{"formula": "chlorine grain boundary diffusion in fcc rhodium at the Σ9 (114)[1-10] symmetric tilt GB", "xc": "GGA-PBEsol", "remark": "the same calculation in r2SCAN missed its lab check", "Em of the Cl–vacancy complex on Rh sites, ∥ [1-10] [eV]": 1.49, "Em of the Cl–vacancy complex on Rh sites, ∥ [22-1] [eV]": 2.01, "barrier to chlorine migration by an interstitial or interstitialcy mechanism along [1-10] [eV]": 1.02}
{"formula": "cubic carbon", "sg": "#227", "case": "Hg_C center, charge +1, spin 3/2, about Td symmetry, nucleus: C with 4 C at 1.49 to 1.56 Å, 1.49 Å from the atom with the most spin, mean of 12 alike", "xc": "r²SCAN on HSE06 geometries", "atomic spin population (Voronoi partitioning) [electrons]": 0.007}
{"formula": "H interstitial in 4:1:1 (In:Ga:Sn) amorphous In-Ga-Sn oxide", "case": "charge +1, as a hydroxyl whose O is bonded to In at 2.08 Å, In at 2.10 Å, In at 2.49 Å, with the next O 1.81 Å from H", "xc": "r²SCAN", "remark": "a learned potential made the glass; this method's wavenumbers just missed their lab check", "O-H stretching frequency in the harmonic approximation [cm^-1]": 3493, "O–H distance [Å]": 0.977, "net atomic charge of H from Bader analysis [e]": 0.63}
{"formula": "gaseous Sn(OEt)4", "case": "name: tetraethoxotin", "xc": "ωB97M-V without VV10//ωB97X-D3(BJ)", "electric dipole moment [D]": 0.01}
{"formula": "the reaction SiH3N(CH3)2* → N(CH3)2* + SiH3* on Si-terminated C54-TiSi2(111) precovered with 3.9 (Cp) per nm²", "case": "1.82 nm² cell", "xc": "r²SCAN+rVV10//rev-vdW-DF2", "remark": "the same calculation in rev-vdW-DF2 missed its lab check on clean surfaces' barriers; the layer has a lower arrangement that the search missed; the surface itself rearranges; the layer rearranges into a higher form than its reference, and a lower one may exist; getting through the layer probably has a higher barrier; it binds differently on the clean surface; the clean surface's cell may differ in width; the clean surface's value is doubtful", "ΔETS relative to the clean surface (gas-phase reference for both) [eV]": 1.39}
{"formula": "amorphous In2O3", "case": "O atom (bonded to 4 In at 2.08 to 2.33 Å), defect-free, quenched sample 5", "xc": "r²SCAN", "remark": "such values missed their lab check; a learned potential made the glass", "¹⁷O quadrupole coupling C_Q (eQV_zz/h) [MHz]": 2.02, "quadrupole asymmetry parameter η": 0.50}
{"formula": "antipolar Pbca-Hf₀.₅Zr₀.₅O₂ with 6.25% of the host cations replaced by lutetium and 1.56% of the oxygen sites left vacant to compensate", "case": "clamped to the polar phase's (001) plane at 0% biaxial strain, in its own lowest orientation, one quasi-random Hf15Zr15Lu2O63 cell", "xc": "r²SCAN+rVV10", "remark": "not checked against measurements", "pseudocubic short-axis length [Å]": 5.051, "intermediate axis length of the pseudocubic unit cell [Å]": 5.076, "max(apc, bpc, cpc) [Å]": 5.255}
{"formula": "wurtzite gallium nitride", "case": "Taᵢ center, net spin 1 μB at charge +2 and 0 μB at charge +1, in a metastable form at charge +1", "xc": "HISS", "remark": "the same atoms are lower as another defect", "mass-weighted structural difference ΔQ = (Σ mi ΔR_i²)^½ between charge states +2 and +1 [amu^½ Å]": 5.44, "maximum ionic displacement between the +2 and +1 charge states [Å]": 0.47}
{"formula": "short-circuited IrO₂(100)/Hf₀.₅Zr₀.₅O₂(001)/IrO₂(100) capacitor with a polar Pca2_1 film and O-terminated electrodes", "case": "8 cation planes thick, ordered alloy, rutile IrO2 strained to fit the film, abrupt single-domain model, polarization counted from cubic fluorite, with 1/2 O added and 1/2 H added for each outermost cation at its top interface, polarized away from the top interface, planes counted from the interface that the polarization points away from", "xc": "r²SCAN+rVV10", "remark": "not checked against measurements", "polar cation–anion offset (out of plane, cation plane no. 7) [Å]": 0.17}
{"formula": "cubic cobalt monosilicide", "sg": "#198", "case": "He at a vacancy trap on the Co sublattice", "xc": "RPBE on rescaled r²SCAN geometries", "remark": "not checked against measurements", "base-10 logarithm of the number of vacancies per host atom needed to bind half of the helium atoms at 100 °C": -48.1, "base-10 logarithm of the number of vacancies per host atom needed to bind half of the helium atoms at 400 °C": -26.4, "base-10 logarithm of the number of vacancies per host atom needed to bind half of the helium atoms at 800 °C": -16.4}
{"formula": "Cl dopant at the O site of amorphous In-Ga-O with cation ratio In:Ga = 1:5", "case": "at an O site originally bonded to Ga at 1.83 Å, Ga at 1.95 Å, Ga at 1.95 Å", "xc": "HSE06", "remark": "a learned potential made the glass; not checked against measurements; one site in one model; one of its charges may have a lower form; includes a lasting rearrangement of the glass", "(+/-) level's depth below the conduction band minimum [eV]": -0.56}
{"formula": "isolated N adatom on siloxane-terminated α-quartz SiO₂(0001)", "xc": "GGA-PBEsol", "remark": "not checked against measurements; the adatom is metastable, as it's lower once it enters or rearranges the surface", "E_ads (vs. isolated atom, negative = bound) [eV]": -0.010}
{"formula": "cubic ordered Ga₀.₈₇₅Al₀.₁₂₅As", "sg": "#216", "case": "Zn_Ga center, an ordered alloy, on the 24g site with 4 As neighbours at a mean 2.46 Å", "xc": "HSE06", "remark": "not checked against measurements", "q_max (stable charge states) [e]": 0.00, "lowest charge state that is stable [e]": -1}
{"formula": "ZB indium phosphide", "case": "Be_In-O_P complex, charge +2, Cs symmetry, local vibrational mode: the highest of 8 found about its light atoms, shared by the defect's Be and O", "xc": "r²SCAN", "wave number within the harmonic approximation [cm^-1]": 1043, "harmonic frequency calculated in the 64-atom host supercell with one k-point [cm^-1]": 1059, "¹⁸O-labelled mode wavenumber in the harmonic approximation (label replacing the ¹⁶O of the defect) [cm^-1]": 1011}
{"formula": "layered hexagonal ZnO with Y donors on 12.5% of the cation sublattice and compensating metal-site vacancies on 6.25% of it, flat layers imposed", "case": "stress-free, one quasi-random Zn39Y6O48 cell", "xc": "r²SCAN+rVV10", "remark": "not checked against measurements", "unit-cell parameter a [Å]": 3.451, "c [Å]": 4.454}
{"formula": "amorphous oxide with a metal composition of In:Ga:Zn = 1:4:1", "case": "O atom (bonded to 1 In and 2 Ga at 1.83 to 2.21 Å), defect-free, quenched sample 4", "xc": "HSE06 on r²SCAN geometries", "remark": "such values missed their lab check; a learned potential made the glass", "¹⁷O quadrupole coupling C_Q (eQV_zz/h) [MHz]": 5.67}
{"formula": "amorphous In-Zn-O with In:Zn = 2:1", "case": "O atom (bonded to 3 In; 3.95 Å from the defect) at an O vacancy holding one H (charge -1; as H on metal; the missing O was bonded to 2 In and 1 Zn; nearest metals In at 1.4 Å, In at 2.0 Å, Zn at 3.1 Å, Zn at 3.2 Å and In at 3.7 Å)", "xc": "HSE06 on r²SCAN geometries", "remark": "such values missed their lab check; a learned potential made the glass; metals trap two of the electrons, and in HSE06 such forms are almost never as stable as charge +1; includes a lasting rearrangement of the glass", "¹⁷O quadrupole coupling C_Q (eQV_zz/h) [MHz]": 3.41}
{"formula": "bare m-ZrO₂(001)", "case": "etch step *Zr + *OH + HBr(g) → *Zr-Br + H2O(g) (HBr turning OH into H2O; once the site has reacted with 1 HBr), 1.07 nm² cell", "xc": "RPBE//r²SCAN+rVV10", "remark": "not checked against measurements; the surface is metastable, as it has a lower form", "pre-reaction adsorption energy (negative = favorable) [eV]": 0.12}
{"formula": "w-aluminum nitride", "case": "Sr_Al center, net spin 3 μB at charge +2 and 2 μB at charge +1, in a metastable form at charge +1", "xc": "HISS", "remark": "the spin is unsure", "mass-weighted structural difference ΔQ = (Σ mi ΔR_i²)^½ between charge states +2 and +1 [amu^½ Å]": 1.89, "maximum ionic displacement between the +2 and +1 charge states [Å]": 0.15}
{"formula": "rock-salt titanium carbide", "sg": "#225", "case": "Nb_Ti center", "xc": "GGA-PBEsol", "remark": "not checked against measurements", "principal value of the isotropic elastic dipole tensor, P (positive = expansive) [eV]": 4.1}
{"formula": "gaseous SnCpMe3", "case": "name: (cyclopentadienyl)trimethyltin", "xc": "G0W0@ωB97X-D3(BJ)//ωB97X-D3(BJ)", "remark": "not checked against measurements", "binding energy of occupied level 14 counted down from the HOMO, degenerate levels counted once [eV]": 22.2, "binding energy of occupied level 15 counted down from the HOMO, degenerate levels counted once [eV]": 22.4, "binding energy of occupied level 16 counted down from the HOMO, degenerate levels counted once [eV]": 26.2}
{"formula": "MoCl₄ on Si-terminated tetragonal MoSi₂(112) with 8.1 preadsorbed Cl atoms per nm²", "case": "1.24 nm² cell", "xc": "rev-vdW-DF2", "remark": "the surface itself rearranges; the layer has a lower arrangement that the search missed; may include a further rebuilding of the surface", "sum of net atomic Bader charges over the adsorbate [e]": 0.05, "change in work function due to adsorption [eV]": -0.17, "wavenumber of the stiffest harmonic adsorbate mode [cm^-1]": 423}
{"formula": "MgF₂(110) facet", "case": "reaction Mg* + 2 F* + 2 CH3COOH(g) → Mg vacancy + Mg(CH3COO)2(g) + 2 HF(g) at a top Mg atom (originally bonded to 5 F), 1.58 nm² cell", "xc": "HSE06-D3(BJ)//r²SCAN+rVV10", "remark": "r2SCAN+rVV10 missed its lab check on which materials etch", "ΔE_rxn per atom removed (overall reaction) [eV]": 5.00}
{"formula": "4H-silicon carbide", "sg": "#186", "case": "substitutional F impurity at the C site paired with a substitutional vanadium impurity at the Si site, 4H polytype, charge 0, spin 1, on the hexagonal site of Si and the quasi-cubic site of C, about Cs symmetry, nucleus: V with 1 F at 1.95 Å and 3 C at 1.99 to 2.01 Å, part of the defect and with the most spin", "xc": "r²SCAN on HSE06 geometries", "remark": "not checked against measurements", "quadrupole coupling constant e²qQ/h for ⁵¹V [MHz]": -5.08}